CH3OH(a) → CH3(a) + OH(a) on Rh(211) precovered with 2.8 × 10¹⁴ CH2CHCH2/cm², in-plane cell area 1.07 nm² by optB88-vdW//rev-vdW-DF2 (remark: the same calculation in rev-vdW-DF2 missed its lab check on clean surfaces' barriers) → forward barrier Ea,fwd, referenced to the adsorbed reactant 1.71 eV, reverse barrier height, Eb,rev, from products at infinite separation on the surface 2.05 eV, transition-state level on the energy profile, with the gas-phase reactant as zero 1.02 eV, change in apparent activation energy relative to the clean surface, both measured from the gas phase 0.54 eV
diamond cubic silicon in #227, pair made of the F interstitial and a substitutional S impurity, charge 0, C1 but nearly Cs symmetry, local vibrational mode: the only one, mainly a stretch of Si-F by r²SCAN (remark: a nearby empty level may soften the modes too much) → harmonic frequency 824 cm⁻¹, harmonic wavenumber for a supercell of 64 lattice sites with single-k-point sampling 801 cm⁻¹, harmonic wavenumber for ²⁸Si → ³⁰Si substitution at a site 1.62 Å from the F atom of the defect 814 cm⁻¹
HfNI3(a) → HfNI2(a) + I(a) on HfN(100)-Hf/N by RPBE//rev-vdW-DF2 (remark: the saddle has no imaginary mode on a rigid slab) → forward barrier Ea,fwd, referenced to the adsorbed reactant 0.26 eV
palladium silicide in #189, V_Si–He complex, lowest in energy of the symmetry-distinct Si sites by r²SCAN (remark: not checked against measurements) → log₁₀(N_vac/N_host) for a trapped He fraction of 0.5 at T = 100 °C -14.7, log₁₀(N_vac/N_host) for a trapped He fraction of 0.5 at T = 400 °C -8.6, log₁₀(N_vac/N_host) for a trapped He fraction of 0.5 at T = 800 °C -5.7
aqueous hydrolysis of the Si-O bond of Si(OH)3-OPO(OH)2 (a cluster model of phosphosilicate glass) assisted by H3PO4, explicit solvation by 3 further H2O, 1 mol dm⁻³ etchant, by an associative mechanism by ωB97M-V/SMD//B3LYP-D4 (remark: this method missed its lab check) → electronic energy change on forming the reactant complex from the isolated reactants -83.3 kJ/mol
Ge vacancy near the GeO2/Ge(001) interface, 3.5 Å into Ge from interface 1, 4-fold Ge-coordinated site by HSE (remark: one site in one model; one charge is only metastable; not converged with the cell's size; this method missed its lab check) → ε_vert(-2→-3) − EV(Ge) 0.91 eV, reorganisation energy released in charge state -3 after vertical charge transition from -2 0.12 eV, ε_vert(-3→-2) − EV(Ge) 0.68 eV, reorganisation energy released in charge state -2 after vertical charge transition from -3 0.10 eV, ΔQ (-2/-3) 2.8 amu^½ Å
amorphous In-Ga oxide (In:Ga = 1:1), O atom (bonded to 3 In and 1 Ga; 3.33 Å from the defect) at an O vacancy holding two H (charge +2; as one H on metal and a hydroxyl; the missing O was bonded to 3 In and 1 Ga; nearest metals In at 2.0 Å, In at 2.2 Å, Ga at 2.4 Å, In at 2.8 Å and In at 3.8 Å) by r²SCAN (remark: such values missed their lab check; a learned potential made the glass) → ¹⁷O NMR quadrupolar coupling parameter C_Q -2.36 MHz, EFG asymmetry parameter η 0.81
interstitially incorporated H close to where an amorphous Al2O3 film meets a single layer of MoS2, 2.4 Å into the amorphous Al2O3 from interface 1, bonded to 1 O at charge +1, bonded to 1 H at charge -1, Fermi level at the VBM of monolayer MoS2, against H2 molecules by HISS (remark: one site in one model; the defect moves or rebonds away from this site; not checked against measurements) → E_f (q = -1) 3.69 eV
zinc-blende gallium arsenide in #216, pair made of an As monovacancy and Zn replacing Ga, net spin moment: 0 μB for charge 0, 1 μB for charge -1, metastable defect configuration for charge 0 by DD-r²SCAN (remark: one charge is never the lowest (negative U); such barriers missed their lab check, and real ones can be far lower) → ΔEb for electron capture, q = 0 (classical, from potential energy curves along the configuration coordinate) 0.02 eV, nonradiative electron capture barrier in the Marcus approximation, charge state 0 before capture 0.01 eV
O vacancy with 2 F atoms added near the interface between orthorhombic HfO2(100) and amorphous SiO2, 0.7 Å from interface 1, on the orthorhombic HfO2 side by HISS (remark: one site in one model; shallow levels aren't counted; includes a wider rearrangement of the stack) → equilibrium defect charge state for EF at the orthorhombic HfO2 VBM 2 e, equilibrium defect charge state for EF at the orthorhombic HfO2 CBM -2 e
the aqueous cleavage of the Si-O bond of SiH(OSiH3)2-OSiH3 (a cluster model of hydrogen silsesquioxane) by HF2⁻, 3 further explicit waters, etchant at 1 mol/L, associative path by r²SCAN-D4/SMD//B3LYP-D4 (remark: this method missed its lab check; the change with temperature is unreliable) → log10 k (Eyring, per bond, k in s⁻¹, 80 °C, 1 M etchant) 4.5
thermal Mo ALD on Mo(111) using sequential pulses of CpMo(CO)2(NO), O2 and H2, doses: 10 Pa for 2 s then 100 Pa for 10 s then 100 Pa for 10 s, with 5 s purges by a mean-field microkinetic model on RPBE//rev-vdW-DF2 (worse than guessing on published processes) (remark: this model missed its lab check; the precursor already loosens a ligand as it lands; the model has no sink for the precursor's carbon, so any that stays limits growth; no sign that the precursor is stable; saturation is unsure, as dense layers rebuild the surface; the window has gaps) → ALD process window, max. temperature (50–400 °C scanned) 400 °C
unsupported 6-cation-layer slab model of the rutile (P42/mnm) TiO2 (110) surface, 2×1 lateral cell (38 Å²), no adsorbates, 1 substitutional Sr at Ti sites and 1 V_O, dopants in the subsurface cation layer by r²SCAN+rVV10 (remark: not checked against measurements) → average effective coordination number of Sr 9.2, average Sr bond length 2.704 angstrom, average Bader effective charge of Sr 1.67 e, minimum Sr–oxygen vacancy separation 0.16 angstrom, average bond vector change in regions remote from the dopants 0.05 angstrom
amorphous Ga-Zn oxide (Ga:Zn = 2:1), O atom (neighbours Ga at 1.84 Å (which has 4 O), Ga at 1.86 Å (4 O), Zn at 1.96 Å (4 O)), defect-free, quenched sample 5, 1 eV broadening, energy scale calibrated to ZnO's measured peak by r²SCAN with half a core hole (remark: such values missed their lab check; a learned potential made the glass) → O K-edge absorption threshold (taken at a cross-section of 0.25 Mb) 532.94 eV, absorption-weighted mean photon energy ⟨E⟩ at the O K edge from 528 to 548 eV 539.23 eV, O K-edge NEXAFS peak position (1st of 2) 537.8 eV, energy of the 2nd of 2 peaks in the O K-edge XANES 547.3 eV
corundum (alumina), pair made of Zn replacing Al and Mg replacing Al, q = 0, S = 1, approximate C1 symmetry by PBEsol on HSE06 geometries → total spin population on the Al atoms 0.00 electrons, total spin population on the Mg atoms 0.00 electrons, total spin population on the O atoms 1.83 electrons, total spin population on the Zn atoms 0.18 electrons
hexafluorobutadiene adsorbed on hydroxylated wurtzite ZnO(0001), with 5.6 bridging OH per nm², coverage 0.92 per nm², intact by rev-vdW-DF2//r²SCAN+rVV10 (remark: not checked against measurements; the slab has an unscreened polarization field; a bond of the surface opens) → adsorption energy, negative when adsorption is favourable -2.25 eV